P_Ge in chalcopyrite MgGeAs2 (1 in every 8 substituted) was studied in DFT-PBEsol, where its substitution energy E_sub equals 1.14 eV.
Bi_Te (6-fold site) in Te4O9 (R-3) (1 in every 8 substituted) was studied in DFT-r2SCAN (remark: doubtful: it includes the strain energy of another functional's geometry), where its substitution energy E_sub equals 2.47 eV.
Within DFT-r2SCAN, Cd_Ag in Mg13Ag2 (P-1) (1 in every 6 substituted) (remark: doubtful: the k-mesh, or the interpolation on it, may be too coarse) is found to have a substitution energy E_sub of 0.28 eV.
Hf substituting for Sc in ScIn2AlN4 (Amm2) (1 in 4) was studied in TPSS (remark: doubtful: it includes the strain energy of another functional's geometry), where its substitution energy E_sub equals 0.28 eV.
In_Lu in LiLuC2O6 (R-3) (1 in every 4 substituted) was studied in r2SCAN+rVV10, where its substitution energy E_sub equals 5.20 eV.
S substituting for C in Zr2C (C2/m) (1 in 12) was studied in DFT-PBEsol, where its substitution energy E_sub equals -1.13 eV.
Within DFT-PBEsol, B substituting for C (site 3 of 3) in Hf3Zr2C3N2 (Cm) (1 in 9) is found to have a substitution energy E_sub of 1.07 eV.
Within SevenNet-0 (machine-learned potential), Ti_Ta (next to 8 Mo and 6 Ta) in Ta3Mo5 (I4mm) (1 in every 12 substituted) is found to have a substitution energy E_sub of -0.11 eV.